Simulation summary

| compound | space group | functional | remark | formation enthalpy [eV/atom] | experiment |
|---|---|---|---|---|---|
| TiWSSe3 | P3m1 | r2SCAN+D3(BJ) | - | -0.96 | - |
| In2Al4N5P | P3m1 | r2SCAN | - | -0.81 | - |
| Cu2SbTe | P-6m2 | WC | - | 0.02 | - |
| VTa5Pt2 | P-4m2 | PBEsol | - | -0.41 | - |
| CeAgO | P4/nmm | MACE-MPA-0 (machine-learned potential) | - | -1.98 | - |
| MgWSe4 | C2/c | r2SCAN | doubtful: it includes the strain energy of another functional's geometry | -0.57 | - |
| Pb2SSe | C2/m | PET-OMAD-S (machine-learned potential) | - | -0.54 | - |
| NbHfB2 | Amm2 | RPA@r2SCAN | - | -0.79 | - |
| Pt3S2Se2Te2 | P3m1 | BEEF-vdW | - | -0.30 | - |
| LaTaN2O | Pmc21 | PBEsol | - | -2.08 | - |
| Rb2CsIrO6 | Fm-3m | SevenNet-0 (machine-learned potential) | - | -0.91 | - |
| Sc2AlN3 | C2/m | PBEsol | - | -1.75 | - |
| Ta2Mo2CN3 | Pm | LDA | doubtful: it includes the strain energy of another functional's geometry | -1.01 | - |
| GaN | P42/mnm | PBEsol | - | -0.55 | GaN (P63mc): formation enthalpy = -160 kJ/mol |
| Hf2TaZr3N6 | R32 | r2SCAN+SOC | - | -1.77 | - |
| CaVMnP2 | I-4m2 | RPA@PBEsol | doubtful: it includes the strain energy of another functional's geometry | -0.80 | - |
| ZnIn2SnAs4 | I-42m | LDA | - | -0.18 | - |
| Hf2N2Se | P-3m1 | vdW-DF2 | - | -1.88 | - |
| ScGa2AlN4 | Cmmm | mBEEF | - | -0.89 | - |
| AgCu2AsS4 | I-42m | HSE06 | - | -0.27 | - |
| FrLiHgTeSe | C222_1 | PET-MAD-S 1.6 (machine-learned potential) | - | -0.94 | - |
| ZrWSe2Te2 | P-6m2 | rVV10 | - | -0.45 | - |
| Pt8Ag | I4/mmm | PBEsol | - | 0.02 | - |
| NiAs-type NiS | - | AM05 | - | -0.30 | formation enthalpy = -92.8 kJ/mol (NiAs type, 298 K) |
| PbCd4Te5 | Imm2 | SCAN | doubtful: it includes the strain energy of another functional's geometry | -0.40 | - |
| Au2CdI4 | I-42m | PBEsol | - | -0.35 | - |
| ordered ZrIn0.5Al0.5 | P4/mmm | SCAN | - | -0.51 | - |
| Pb2SeTe | P4/nmm | HSE06 | doubtful: it includes the strain energy of another functional's geometry | -0.52 | - |
| BaSrGa4O8 | F-43m | PBEsol | - | -2.03 | - |
| BaMgZn | P4/nmm | r2SCAN | - | -0.15 | - |
| RbCs2Bi | Fm-3m | PBEsol | - | -0.32 | - |
| CaCu2SiS4 | I-42m | PET-OMAD-S (machine-learned potential) | - | -0.90 | - |